Calculated properties

1. tetragonal Ag₂CdO₄ (I4₁/a, tetragonal): DFT-r2SCAN strongest infrared line 602 cm-1, strongest infrared line's intensity 1049 km/mol, total infrared intensity 2959 km/mol, highest polar longitudinal frequency 648 cm-1
2. orthorhombic SrEr₂O₄ (Pnma, orthorhombic), at 600 K: DFT-r2SCAN lattice thermal conductivity 2.8 W/(m K), isotopically pure lattice thermal conductivity 2.8 W/(m K), lattice thermal conductivity in 100 nm grains 2.3 W/(m K), lattice thermal diffusivity 1.0 mm²/s, isochoric heat capacity 2.78 MJ/(m³ K), heat capacity weighted anharmonic linewidth percent of frequency 5.3
3. rhombohedral CrZr₃S₈ (R3̄m, rhombohedral), at 600 K: r2SCAN+rVV10 median speed (heat carriers along the worst direction) 2.1 km/s, median lifetime (heat carriers along the worst direction) 11 ps
4. tetragonal Pd₃Cu₂Ag (P4/mmm, tetragonal): DFT-r2SCAN electron phonon coupling lambda 0.17, three lowest branches share of lambda 43 %, superconducting temperature 0.00 K, superconducting temperature anisotropic 0.00 K, Sommerfeld coefficient with phonon enhancement 7.6 mJ/(K² mol of formula units), states of both spins at Fermi level 0.46 per eV per atom
5. MoBr3 (P63/mcm): r2SCAN+U+rVV10 mean phonon frequency (Mo) 175 cm-1, mean phonon frequency (Br) 121 cm-1
6. orthorhombic BaAgCuS₂ (Cmme, orthorhombic): DFT-r2SCAN static permittivity 19.4
7. LaFe2P2 (I4/mmm): DFT-r2SCAN rms displacement along one axis at 0 K (La) 0.036 Å, rms displacement along one axis at 0 K (Fe) 0.042 Å, rms displacement along one axis at 0 K (P) 0.049 Å
8. rhombohedral RbHoS₂ (R3̄m, rhombohedral): r2SCAN+rVV10 rms displacement along one axis at 0 K (Rb) 0.050 Å, rms displacement along one axis at 0 K (Ho) 0.034 Å, rms displacement along one axis at 0 K (S) 0.051 Å